Simulation summary

When the Σ9 (110) twist grain boundary in bcc Nb is calculated with r2SCAN + Landauer transport (remark: this method missed its lab check), the areal resistance is 0.703 fΩ m², the mean electron reflectivity is 56.8 % and the conductance per area from the Landauer formula is 0.8078 ×10¹⁵ S/m².
We ran r2SCAN + Landauer transport on the Σ13(320)[001] symmetric tilt GB in fcc Rh (remark: this method missed its lab check) and found that its areal resistance is 0.239 fΩ m², its mean electron reflectivity is 36.0 % and its conductance per area from the Landauer formula is 1.502 ×10¹⁵ S/m².
We ran r2SCAN + Landauer transport on the asymmetric 61.9° grain boundary (1 -5 5)/(-7 -1 1) (Σ17) in fcc Cu (remark: this method missed its lab check) and found that its areal resistance is 0.145 fΩ m², its mean electron reflectivity seen from the (1 -5 5) grain is 15.6 %, its mean electron reflectivity seen from the (-7 -1 1) grain is 12.8 % and its conductance per area from the Landauer formula is 0.9796 ×10¹⁵ S/m².
We ran LAK + Landauer transport on the bcc Mo(110)/Mo(110) interface with 7.1 × 10¹⁴ S atoms/cm² between the two sides (listed from the bottom up, close-packed rows parallel) (remark: the same calculation in r2SCAN missed its lab check on sharp joins of pure metals; an idealized interface) and found that its areal resistance is 0.988 fΩ m², its mean electron reflectivity is 52.5 % and its conductance per area from the Landauer formula is 0.5309 ×10¹⁵ S/m².
We ran PBEsol + Landauer transport on the asymmetric 21.8° grain boundary (1 -5 3)/(1 -17 5) (Σ21) in fluorite NiSi2 (remark: the same calculation in r2SCAN missed its lab check on pure metals' clean boundaries) and found that its areal resistance is 2.66 fΩ m², its mean electron reflectivity seen from the (1 -5 3) grain is 61.1 %, its mean electron reflectivity seen from the (1 -17 5) grain is 59.8 % and its conductance per area from the Landauer formula is 0.2272 ×10¹⁵ S/m².
We ran PBEsol with spin–orbit coupling + Landauer transport on the asymmetric 54.0° grain boundary (-2 -11 8)/(-4 -1 2) (Σ63) in fcc Ir (remark: the same calculation in r2SCAN missed its lab check; a lower structure may exist) and found that its areal resistance is 0.646 fΩ m², its mean electron reflectivity seen from the (-2 -11 8) grain is 55.5 %, its mean electron reflectivity seen from the (-4 -1 2) grain is 55.6 % and its conductance per area from the Landauer formula is 0.8602 ×10¹⁵ S/m².
When the bcc Mo(110) / bcc W(110) junction (the lowest in energy of 3 small samples, listed from the bottom up, strained by up to 0.3%, close-packed rows parallel, with about 25% of the atoms exchanged at random between the two interfacial planes) is calculated with r2SCAN + Landauer transport (remark: this method missed its lab check on sharp joins of pure metals; the mixing is imposed, and needn't be stable), the areal resistance is 0.287 fΩ m², the 1 − T̄ for electrons incident from the lower Mo (T̄ = mean transmission probability) is 35.3 %, the R̄ (incident from top W) is 7.59 % and the conductance per area from the Landauer formula is 0.7464 ×10¹⁵ S/m².
We ran LAK + Landauer transport on the Σ13 (510)[001] symmetric tilt grain boundary in CsCl-type NiAl (remark: the same calculation in r2SCAN missed its lab check on pure metals' clean boundaries) and found that its areal resistance is 0.498 fΩ m², its mean electron reflectivity is 32.9 % and its conductance per area from the Landauer formula is 0.6607 ×10¹⁵ S/m².
We ran PBEsol + Landauer transport on the Si-terminated fluorite CoSi2(111) / 4 atomic planes of bcc Mo(110) / Si-terminated fluorite CoSi2(111) junction (listed from the bottom up, matched at 8:15:8 surface cells, strained by up to 3%, each crystal's close-packed rows turned from the last one's by 5° then 5°, the two leads aligned) (remark: the same calculation in r2SCAN missed its lab check on sharp joins of pure metals; an idealized interface) and found that its areal resistance is 2.60 fΩ m², its mean electron reflectivity is 68.3 % and its conductance per area from the Landauer formula is 0.2623 ×10¹⁵ S/m².
When the bcc Mo(110) / D023 Al3Zr(114) junction (listed from the bottom up, matched at 16:2 surface cells, strained by up to 1.9%, each crystal's close-packed rows turned from the last one's by 15°) is calculated with r2SCAN + Landauer transport (remark: this method missed its lab check on sharp joins of pure metals; an idealized interface), the areal resistance is 2.07 fΩ m², the 1 − T̄ for electrons incident from the lower Mo (T̄ = mean transmission probability) is 76.9 %, the average electron reflection probability on incidence from the upper Al3Zr is 31.5 % and the conductance per area from the Landauer formula is 0.2617 ×10¹⁵ S/m².
When the (20-23)[1-210] symmetrical tilt boundary in hexagonal close-packed osmium is calculated with LAK + Landauer transport (remark: the same calculation in r2SCAN missed its lab check), the areal resistance is 0.803 fΩ m², the mean electron reflectivity is 52.5 % and the conductance per area from the Landauer formula is 0.6540 ×10¹⁵ S/m².
We ran r2SCAN + Landauer transport on the C40 VSi2(0001) / 2.8 O atoms per nm² / C40 VSi2(0001) junction (listed from the bottom up, close-packed rows parallel) (remark: this method missed its lab check on sharp joins of pure metals; an idealized interface; its magnetic state is unsure) and found that its areal resistance is 1.85 fΩ m², its mean electron reflectivity is 42.3 % and its conductance per area from the Landauer formula is 0.2288 ×10¹⁵ S/m².
When the Σ29 (423)[11-2] symmetric tilt grain boundary in CsCl-type RhAl is calculated with LAK + Landauer transport (remark: the same calculation in r2SCAN missed its lab check on pure metals' clean boundaries), the areal resistance is 3.09 fΩ m², the mean electron reflectivity is 55.8 % and the conductance per area from the Landauer formula is 0.1805 ×10¹⁵ S/m².
We ran PBEsol + Landauer transport on the (012) twin in C54-type TiSi2 (with a the shortest axis and c the longest) (remark: the same calculation in r2SCAN missed its lab check on pure metals' clean boundaries) and found that its areal resistance is 2.51 fΩ m², its mean electron reflectivity is 59.4 % and its conductance per area from the Landauer formula is 0.2368 ×10¹⁵ S/m².
When the Σ19 (532)[-111] symmetric tilt grain boundary in L12 Al3Sc is calculated with PBEsol + Landauer transport (remark: the same calculation in r2SCAN missed its lab check on pure metals' clean boundaries), the areal resistance is 2.32 fΩ m², the mean electron reflectivity is 56.8 % and the conductance per area from the Landauer formula is 0.2448 ×10¹⁵ S/m².
When the CsCl-type IrAl(110) / 7 atomic planes of Ta-terminated rock-salt TaN(111) / CsCl-type IrAl(110) junction (listed from the bottom up, matched at 8:12:8 surface cells, strained by up to 3.2%, each crystal's close-packed rows turned from the last one's by 7° then 7°) is calculated with r2SCAN + Landauer transport (remark: this method missed its lab check on sharp joins of pure metals; an idealized interface; a layer is distorted or partly rebuilt), the areal resistance is 26.7 fΩ m², the mean electron reflectivity is 88.6 % and the conductance per area from the Landauer formula is 0.03321 ×10¹⁵ S/m².
When the C11b WSi2 (321) twin boundary is calculated with PBEsol + Landauer transport (remark: the same calculation in r2SCAN missed its lab check on pure metals' clean boundaries; sensitive to the cell, as the crystal has few channels), the areal resistance is 24.0 fΩ m², the mean electron reflectivity is 77.2 % and the conductance per area from the Landauer formula is 0.03216 ×10¹⁵ S/m².
We ran PBEsol + Landauer transport on the CsCl-type NiAl(110) / 4 atomic planes of hcp Ru(0001) / CsCl-type NiAl(110) junction (listed from the bottom up, matched at 7:13:7 surface cells, strained by up to 1.4%, close-packed rows parallel) (remark: the same calculation in r2SCAN missed its lab check on sharp joins of pure metals; an idealized interface) and found that its areal resistance is 1.46 fΩ m², its mean electron reflectivity is 60.2 % and its conductance per area from the Landauer formula is 0.4118 ×10¹⁵ S/m².
We ran LAK + Landauer transport on the CsCl-type RuAl(110) / Si-terminated fluorite CoSi2(111) junction (listed from the bottom up, strained by up to 2.1%, each crystal's close-packed rows turned from the last one's by 9°) (remark: the same calculation in r2SCAN missed its lab check on sharp joins of pure metals; an idealized interface) and found that its areal resistance is 1.89 fΩ m², its mean electron reflection coefficient for incidence from the bottom RuAl layer is 74.5 %, its average electron reflection probability on incidence from the upper CoSi2 is 56.8 % and its conductance per area from the Landauer formula is 0.3483 ×10¹⁵ S/m².
We ran LAK + Landauer transport on the Σ5 (001) twist grain boundary in fluorite CoSi2 (remark: the same calculation in r2SCAN missed its lab check on pure metals' clean boundaries; a lower structure may exist) and found that its areal resistance is 2.04 fΩ m², its mean electron reflectivity is 61.4 % and its conductance per area from the Landauer formula is 0.3016 ×10¹⁵ S/m².
When the Σ11 (113)[1-10] symmetric tilt grain boundary in rock-salt TaC is calculated with r2SCAN + Landauer transport (remark: this method missed its lab check on pure metals' clean boundaries), the areal resistance is 0.924 fΩ m², the mean electron reflectivity is 49.7 % and the conductance per area from the Landauer formula is 0.5374 ×10¹⁵ S/m².
We ran r2SCAN + Landauer transport on the CSL Σ=3 asymmetric tilt boundary in fcc Al, with (55-4) of one grain facing (-1-18) of the other and a common [1-10] tilt axis (remark: this method missed its lab check) and found that its areal resistance is 0.236 fΩ m², its mean electron reflectivity seen from the (55-4) grain is 23.5 %, its mean electron reflectivity seen from the (-1-18) grain is 26.9 % and its conductance per area from the Landauer formula is 1.067 ×10¹⁵ S/m².
We ran PBEsol + Landauer transport on the CsCl-type RuAl(110)/7.9 O atoms per nm²/CsCl-type RuAl(110) junction (listed from the bottom up, close-packed rows parallel) (remark: the same calculation in r2SCAN missed its lab check on sharp joins of pure metals; an idealized interface; its magnetic state is unsure) and found that its areal resistance is 1.88 fΩ m², its mean electron reflectivity is 72.0 % and its conductance per area from the Landauer formula is 0.3822 ×10¹⁵ S/m².
We ran PBEsol with spin–orbit coupling + Landauer transport on the Σ27 (552)[1-10] symmetric tilt grain boundary in CsCl-type IrAl (remark: the same calculation in r2SCAN missed its lab check on pure metals' clean boundaries; a lower structure may exist; may not be converged) and found that its areal resistance is 11.5 fΩ m², its mean electron reflectivity is 77.9 % and its conductance per area from the Landauer formula is 0.06769 ×10¹⁵ S/m².